{"compound": "single In interstitial in borosilicate glass containing four B per 15 Si atoms", "system": "mean over cells' lowest sites", "method": "DD-PBE0 on r2SCAN geometries", "remark": "not checked against measurements; the glass is a bond-switching model", "(+3/+1) charge transition level above the VBM [eV]": 2.48, "(+1/0) charge transition level above the VBM [eV]": 7.58}
{"compound": "ordered Ge₀.₂₅Si₀.₇₅", "space_group": "P4̄m2", "system": "Ir_Ge, an ordered alloy", "method": "G₀W₀@r2SCAN + r2SCAN relaxation energies", "remark": "spin-orbit coupling matters here, and is left out; less sure for a partly filled d or f shell; not converged with the cell's size; not checked against measurements", "(+1/0) charge transition level above the VBM [eV]": 0.50}
{"compound": "cuprite Cu₂O", "system": "W_Cu", "method": "HSE06", "remark": "spin-orbit coupling matters here, and is left out; less sure for a partly filled d or f shell", "(+1/0) charge transition level above the VBM [eV]": 1.02, "(+1/0) charge transition level below the CBM [eV]": 1.01, "(0/-1) charge transition level above the VBM [eV]": 1.37, "(0/-1) charge transition level below the CBM [eV]": 0.67}
{"compound": "interstitial oxygen within the layer of free-standing single-layer 2H-MoS₂", "method": "HSE06", "remark": "the same atoms are lower as another defect; such values missed their lab check", "(+1/0) charge transition level above the VBM [eV]": -0.11, "(+1/0) charge transition level below the CBM [eV]": 2.34, "(+1/0) charge transition level relative to the vacuum level [eV]": -6.49, "(0/-1) charge transition level above the VBM [eV]": 2.51, "(0/-1) charge transition level below the CBM [eV]": -0.29, "(0/-1) charge transition level relative to the vacuum level [eV]": -3.87}
{"compound": "an extra Sb atom in amorphous Si2N2O", "system": "mean over cells' lowest sites", "method": "PBEsol on r2SCAN geometries", "remark": "not checked against measurements; a learned potential made the glass; the guest binds to a flaw of the glass in some cells; this method may prefer other sites; inside a band", "(+3/+2) charge transition level above the VBM [eV]": -0.17}
{"compound": "Os on W's site in free-standing monolayer 2H-WS2", "method": "HSE06", "remark": "a charge is only barely stable; such values missed their lab check", "(+2/+1) charge transition level above the VBM [eV]": 0.08, "(+2/+1) charge transition level below the CBM [eV]": 2.29, "(+2/+1) charge transition level relative to the vacuum level [eV]": -6.04}
{"compound": "Ti_ad on free-standing ML GaSe", "method": "HSE06", "remark": "such values missed their lab check", "(+2/+1) charge transition level above the VBM [eV]": 0.50, "(+2/+1) charge transition level below the CBM [eV]": 2.35, "(+2/+1) charge transition level relative to the vacuum level [eV]": -5.82}
{"compound": "MgO", "space_group": "Fm-3m", "system": "Mn on Mg's site, in its lowest form at each charge", "method": "r2SCAN", "remark": "not checked against measurements", "(+1/0) charge transition level above the VBM [eV]": 2.23, "pressure coefficient of the (+1/0) transition level relative to the valence band maximum [meV/GPa]": 17, "rate of change with pressure of EC − ET for the (+1/0) level [meV/GPa]": 44}
{"compound": "4H-SiC", "space_group": "P63mc", "system": "B on C's site next to interstitial H, in its lowest form at each charge", "method": "DD-r2SCAN", "remark": "the pair may not be bound; its two charges lie on unlike sites or axes; not checked against measurements", "(0/-2) charge transition level above the VBM [eV]": 3.01, "pressure coefficient of the (0/-2) transition level relative to the valence band maximum [meV/GPa]": 7, "rate of change with pressure of EC − ET for the (0/-2) level [meV/GPa]": -4}
{"compound": "N on Se's site in free-standing monolayer MoSSe (Janus 2H)", "method": "HSE06", "remark": "such values missed their lab check", "(+1/0) charge transition level above the VBM [eV]": -0.04, "(+1/0) charge transition level below the CBM [eV]": 2.15, "(+1/0) charge transition level relative to the vacuum level [eV]": -6.11, "(0/-1) charge transition level above the VBM [eV]": 1.00, "(0/-1) charge transition level below the CBM [eV]": 1.10, "(0/-1) charge transition level relative to the vacuum level [eV]": -5.07}
{"compound": "bixbyite In₂O₃", "space_group": "Ia3̄", "system": "Bᵢ", "method": "HSE06 + a hydrogenic model with r2SCAN's band mass", "remark": "a lower state may be missing; the host's gap may be too narrow; this method missed its lab check", "(+3/+2) charge transition level above the VBM [eV]": 2.38, "(+3/+2) charge transition level below the CBM [eV]": 0.23, "(+2/+1) charge transition level above the VBM [eV]": 2.51, "(+2/+1) charge transition level below the CBM [eV]": 0.10, "(+1/0) charge transition level above the VBM [eV]": 2.58, "(+1/0) charge transition level below the CBM [eV]": 0.03}
{"compound": "tetragonal perovskite PbTiO₃", "system": "Coᵢ", "method": "r2SCAN with HSE06 band edges", "remark": "a lower state may be missing; less sure for a partly filled d or f shell; the host's gap is unsure", "(+3/+2) charge transition level above the VBM [eV]": 0.74, "(+3/+2) charge transition level below the CBM [eV]": 2.32, "(+2/+1) charge transition level above the VBM [eV]": 1.72, "(+2/+1) charge transition level below the CBM [eV]": 1.34}
{"compound": "(N_Te–V_Te) pair, both in one Te plane, in free-standing trigonal-prismatic (2H) monolayer MoTe₂", "method": "r2SCAN+rVV10 with spin–orbit coupling", "remark": "such values missed their lab check", "(+1/0) charge transition level above the VBM [eV]": -0.27, "(+1/0) charge transition level below the CBM [eV]": 1.31, "(+1/0) charge transition level relative to the vacuum level [eV]": -5.21, "(0/-1) charge transition level above the VBM [eV]": 0.42, "(0/-1) charge transition level below the CBM [eV]": 0.62, "(0/-1) charge transition level relative to the vacuum level [eV]": -4.53}
{"compound": "F on S's site in free-standing monolayer WSSe (Janus 2H)", "method": "dielectric-dependent range-separated hybrid r2SCAN", "remark": "such values missed their lab check", "(+1/0) charge transition level above the VBM [eV]": 1.41, "(+1/0) charge transition level below the CBM [eV]": 1.35, "(+1/0) charge transition level relative to the vacuum level [eV]": -4.70, "(0/-1) charge transition level above the VBM [eV]": 2.48, "(0/-1) charge transition level below the CBM [eV]": 0.28, "(0/-1) charge transition level relative to the vacuum level [eV]": -3.63}
{"compound": "InGaZnO₄", "space_group": "P2/m", "system": "Se_O, with its cations ordered, on the O site with 2 Ga + 2 Zn neighbours at a mean 2.03 Å, net spin 1 μB at charge +1 and 0 μB at charge 0, in a metastable form at charge 0", "method": "r2SCAN", "remark": "one charge is never the lowest (negative U); this method missed its lab check", "(+1/0) charge transition level above the VBM [eV]": 0.53, "(+1/0) charge transition level below the CBM [eV]": 1.26}
{"compound": "t-HfO₂", "system": "Nb_Hf", "method": "r2SCAN with HSE06 band edges", "remark": "less sure for a partly filled d or f shell; the host's gap may be too narrow; this method missed its lab check", "(+1/0) charge transition level above the VBM [eV]": 4.13, "(+1/0) charge transition level below the CBM [eV]": 2.24, "(0/-1) charge transition level above the VBM [eV]": 4.53, "(0/-1) charge transition level below the CBM [eV]": 1.83}